[r²SCAN+rVV10] a-Ga6As19S75 (remark: a learned potential made the glass): density = 2.747 g/cm³, elastic modulus = 15.5 GPa, mean coordination number (MCN) = 2.33, avg. bond length = 2.214 Å, formation energy relative to the pure elements = -0.0782 eV/atom
[DFT-r2SCAN] amorphous Co76P24 alloy (remark: a learned potential made the glass): density = 7.982 g/cm³, mean coordination number (MCN) = 11.8, avg. bond length = 2.474 Å, formation energy relative to the pure elements = -0.152 eV/atom
[r²SCAN+rVV10] a-Al0.77Hf0.23O0.677N0.625 (remark: a learned potential made the glass): density = 5.137 g/cm³, elastic modulus = 188 GPa, cation coordination number (mean) = 4.62, avg. bond length = 1.934 Å, formation energy relative to the pure elements = -2.36 eV/atom
[r²SCAN+rVV10] a-Al0.53Si0.39B0.08O0.956N0.493 (remark: a learned potential made the glass): density = 2.871 g/cm³, elastic modulus = 162 GPa, cation coordination number (mean) = 4.12, avg. bond length = 1.755 Å, formation energy relative to the pure elements = -2.35 eV/atom